PdZnMg<sub>2</sub> (110) surface [Fm-3m], thickness t = 9.1 Å / rev-vdW-DF2 / WF: 3.98 eV
WMoSi4 [Cmmm], (010) surface, 15.8 Å film / PBE / WF: 4.47 eV
La2TeI2 [R-3m], sheet, 2 layers / PBE+D3(BJ) / WF: 3.80 eV
Ag<sub>2</sub>PrSi<sub>2</sub> (100) surface [I4/mmm], thickness t = 4.2 Å / PBE / WF: 3.77 eV
orthorhombic PtSi (001) surface, thickness t = 6.0 Å / PBEsol / WF: 4.73 eV; vs measured: PtSi (Pnma): work function = 5.4 eV (approximate mid-value of reported values)
CsCl-type AgLi (110) surface, thickness t = 13.2 Å / PBE / WF: 3.41 eV
WLi<sub>4</sub>O<sub>4</sub> (101) surface [I4/m], thickness t = 11.6 Å / PBE / WF: 2.81 eV
HfSi<sub>2</sub>, slab model of the (110) surface, ~11 Å thick, outermost Hf replaced by Ti / PBE / WF: 3.55 eV
RhO<sub>2</sub> (110) surface [P4<sub>2</sub>/mnm], thickness t = 9.5 Å / r2SCAN+rVV10 / WF: 6.68 eV
MoHfN<sub>2</sub> (11-20) surface [P-6m2], thickness t = 7.3 Å / LDA / WF: 3.37 eV
Al<sub>3</sub>Ta, slab model of the (100) surface, ~8 Å thick, outermost Al replaced by Cu / PBE / WF: 4.26 eV
full-Heusler Pd<sub>2</sub>LiGe (110) surface, thickness t = 6.4 Å / PBEsol / WF: 4.10 eV
epsilon-FeSi (001) surface [P2<sub>1</sub>3], thickness t = 4.4 Å / HSE06 (remark: doubtful) / WF: 4.07 eV
PtRh (11-20) surface [R-3m], thickness t = 9.5 Å / PBEsol / WF: 5.06 eV
Mo<sub>2</sub>Nb (100) surface [Fmmm], thickness t = 4.8 Å / WC / WF: 3.23 eV
NbN, slab model of the (10-10) surface, ~8 Å thick, outermost Nb replaced by Mo / PBE / WF: 3.75 eV
NbW (100) surface [Cmmm], thickness t = 11.2 Å / WC / WF: 3.95 eV
4H-Ag [P63/mmc], (0001) surface, 11.8 Å film / LDA / WF: 4.97 eV; vs measured: Ag (Fm-3m): work function = 4.7 eV (photoelectric)
PtRu (11-20) surface [P-6m2], thickness t = 5.5 Å / r2SCAN / WF: 4.93 eV
NbP (110) surface [I4<sub>1</sub>md], thickness t = 7.1 Å / r2SCAN / WF: 3.89 eV
ordered Mg<sub>0.25</sub>Cd<sub>0.25</sub>Zn<sub>0.5</sub>O (010) surface [Amm2], thickness t = 12.0 Å / revPBE / WF: 5.27 eV
W<sub>3</sub>GeSi<sub>5</sub> (100) surface [Fmm2], thickness t = 6.8 Å / PBEsol / WF: 4.42 eV
SnSb, slab model of the (100) surface, ~15 Å thick, outermost Sn replaced by Pb / PBEsol / WF: 4.09 eV
ordered TaAs<sub>0.5</sub>P<sub>0.5</sub> (010) surface [Imm2], thickness t = 5.0 Å / r2SCAN / WF: 4.59 eV